{"compound": "arsenic vacancy with an added fluorine atom near the interface of Al2O3 deposited on cation-terminated In0.5Ga0.5As(001)", "system": "7.9 Å into the In0.5Ga0.5As from interface 1, the upper cation-terminated (001) face of In0.5Ga0.5As against Al2O3", "method": "r²SCAN", "remark": "one site in one model; one charge is only metastable; the same calculation in HSE06 missed its lab check", "transition level above valence band of In0.5Ga0.5As (+2/+1) [eV]": 0.33, "transition level above valence band of In0.5Ga0.5As (+1/0) [eV]": -0.23}
{"compound": "vacant As site close to the coherent, pseudomorphic In0.5Al0.5As/In0.5Ga0.5As(001) interface", "system": "9.5 Å into the In0.5Ga0.5As from interface 2, at a site bonded to 2 Ga + 2 In", "method": "TASK", "remark": "one site in one model; not converged with the cell's size; the same calculation in HSE06 missed its lab check", "transition level above valence band of In0.5Ga0.5As (+1/-1) [eV]": 0.69}